At the r2SCAN with spin-orbit coupling in second variation level, Co₃Al (P4/mmm) shows an orbital moment of the most magnetic atom in r2SCAN of 0.065 μB.
At the r2SCAN with spin-orbit coupling in second variation level, epsilon carbide (Fe₃C) shows an orbital moment of the most magnetic atom in r2SCAN of 0.058 μB.
At the r2SCAN with spin-orbit coupling in second variation level, TaFe₃ (R3̄m) shows an orbital moment of the most magnetic atom in r2SCAN of 0.055 μB.
At the r2SCAN with spin-orbit coupling in second variation level, MnScCr2Te6 (P-31m) shows an orbital moment of the most magnetic atom in r2SCAN of 0.035 μB.
At the r2SCAN with spin-orbit coupling in second variation level, ThHf₂Fe₉ (R3m) shows an orbital moment of the most magnetic atom in r2SCAN of -0.011 μB.
At the r2SCAN with spin-orbit coupling in second variation level, WFe (P6₃/mmc) shows an orbital moment of the most magnetic atom in r2SCAN of 0.145 μB.
At the r2SCAN with spin-orbit coupling in second variation level, FeIr (Pm3̄m) shows an orbital moment of the most magnetic atom in r2SCAN of 0.079 μB.
According to r2SCAN with spin-orbit coupling in second variation, LaMnC (P4/nmm) has an orbital moment of the most magnetic atom in r2SCAN of 0.015 μB.
At the r2SCAN with spin-orbit coupling in second variation level, MnPo₂ (R3̄m) shows an orbital moment of the most magnetic atom in r2SCAN of 0.135 μB.
At the r2SCAN with spin-orbit coupling in second variation level, FeAu (P4/mmm) shows an orbital moment of the most magnetic atom in r2SCAN of 0.028 μB.